polar dissociation of an isolated SnCl3(NCO) molecule to SnCl2(NCO)⁺ and Cl⁻ by electron impact; PBE0-D3(BJ)//ωB97X-D3(BJ) (remark: not checked against measurements); minimum energy thermochemically required for the reaction at 0 K 8.63 eV
gaseous ZrCl3(OiPr), name: trichloro(isopropoxo)zirconium; binary-encounter-Bethe (BEB) theory on Hartree-Fock orbitals with an ωB97M-V threshold (remark: not checked against measurements; Hartree-Fock's electronic state may differ from DFT's); peak electron-impact total ionization cross section (TICS) 21.8 Å²; position of the maximum in the electron ionisation cross-section 76 eV
free-standing (111) slab of polar orthorhombic (Pca21) Hf0.5Zr0.5O2 with 5 cation layers, +3% in-plane biaxial strain, no adsorbates, polar axis along [001], Hf and Zr on alternating planes; r2SCAN+rVV10 (remark: not checked against measurements); mean M–(μ_2-O) bond distance on the face with negative bound charge 2.02 angstrom; average Bader charge of 2-fold cation-coordinated oxygen at the negatively polarized surface -1.27 e; mean M–(μ_3-O) bond distance on the face with negative bound charge 2.18 angstrom; average Bader charge of 3-fold cation-coordinated oxygen at the negatively polarized surface -1.34 e; mean M–(μ_4-O) bond distance on the face with negative bound charge 2.25 angstrom; average Bader charge of 4-fold cation-coordinated oxygen at the negatively polarized surface -1.34 e
a-InGaZnO (In:Ga:Zn = 1:1:2), Ga atom (bonded to 4 O; 3.30 Å from the defect) at interstitial H (charge -1; as a hydroxyl; nearest metals Zn at 2.5 Å, In at 2.6 Å, Zn at 2.6 Å, Zn at 2.9 Å and Zn at 3.0 Å); HSE06 on r2SCAN geometries (remark: such values missed their lab check; a learned potential made the glass; it may ionize in a larger cell; metals trap two of the electrons, and in HSE06 such forms are almost never as stable as charge +1; includes a lasting rearrangement of the glass); C_Q(⁷¹Ga) 9.0 MHz
the reaction CH3CH2CH3* → CH3CH2CH2* + H* on Hf/N-terminated HfN(100); optB88-vdW//rev-vdW-DF2 (remark: the same calculation in rev-vdW-DF2 missed its lab check; the program warned about an electronic state); ETS − EIS, with the adsorbed reactant as initial state 1.27 eV; apparent activation energy relative to the gas-phase reactant 0.79 eV
step from cyclo[CCH2CH2CH(O)CHCH2CH2CH]* and O* (initial state) to cyclo[CCH(O)CH2CH2CCHCH2CH2]* and OH* (final state) on the Rh(211) facet; rev-vdW-DF2; C–H distance in the transition state, breaking bond 1.44 angstrom; H–O distance in the transition state, forming bond 1.40 angstrom; modulus of the imaginary harmonic frequency of the transition structure on a rigid slab 1471 cm^-1; net atomic Bader charges summed over the adsorbate in the transition state -1.28 e; ZPE correction to Ea,fwd -0.13 eV
a-InGaZnO (In:Ga:Zn = 3:1:2), In atom (bonded to 6 O; 2.61 Å from the defect) at an O vacancy holding one H (charge +1; as H on metal; the missing O was bonded to 3 In and 1 Zn; nearest metals Zn at 1.7 Å, In at 2.2 Å, In at 2.5 Å, In at 2.6 Å and In at 3.4 Å); r²SCAN (remark: such values missed their lab check, which had only other elements; a learned potential made the glass; includes a lasting rearrangement of the glass); ¹¹⁵In quadrupolar coupling constant C_Q 178 MHz; electric-field-gradient (EFG) asymmetry η 0.55
MoF6 on clean RuAl(110), non-dissociative adsorption, θ = 1.00 nm⁻²; rev-vdW-DF2 (remark: the same calculation in r2SCAN+rVV10 missed its lab check; partly dissociated, with a bond stretched by over 18%; at best metastable, as a reacted form is lower in r2SCAN+rVV10); E_ads (negative for stable adsorption) -2.78 eV
a-InGaZnO (In:Ga:Zn = 4:2:3), O atom (bonded to 1 In, 2 Ga and 1 Zn; 2.31 Å from the defect) at interstitial H (charge -1; as H on metal; nearest metals Ga at 1.8 Å, In at 1.8 Å, Zn at 2.5 Å, In at 2.8 Å and Ga at 2.8 Å); r²SCAN (remark: not checked against measurements; a learned potential made the glass; usually not the lowest form at this charge; without the cell's charged background, about 0.2 eV higher per unit of positive charge; with the core hole its sign may differ); initial-state O 1s core-level shift (CLS) from the mean O binding energy in the defect-free film 0.15 eV; initial-state chemical shift of the O 1s XPS binding energy from the same atom's defect-free value -0.21 eV
Nb at the Σ19 (116)[1-10] symmetric tilt grain boundary in bcc Mo, one solute atom per 0.61 nm²; r²SCAN (remark: only its sign was checked against measurements); Rice-Wang change in work of separation per solute atom, solute at its most stable site on either fracture surface (negative if embrittling) 0.28 eV; change in work of separation per area, solute in the most favourable surface site on either side of the fracture 0.07 J m-2
Ta(NH)Br4(ads) → Ta(NH)Br3(ads) + Br(ads) on ε-TaN(10-11) (N termination); r2SCAN+rVV10//rev-vdW-DF2 (remark: this method puts whole depositions too far uphill); ΔE of reaction with adsorbates at infinite separation -1.13 eV
gas-phase DEA channel Ni(C2H4) + e⁻ → Ni⁻ + C2H4; PBE0-D3(BJ)//ωB97X-D3(BJ) (remark: not checked against measurements); minimum energy thermochemically required for the reaction at 0 K 0.03 eV